Calculated properties

| crystal | symmetry | system | functional | result |
|---|---|---|---|---|
| hexagonal La3AgGeS7 | P63 | evaluated at temperature T = 300 K | r2SCAN | median speed of the phonons responsible for heat conduction along the hardest heat-flow direction 1.7 km/s; median relaxation time of heat-carrying phonons along the lowest-κ direction 16 ps |
| monoclinic K2Ti4O9 (potassium tetratitanate) | C2/m | - | r2SCAN | cell volume per atom 13 Å3/atom |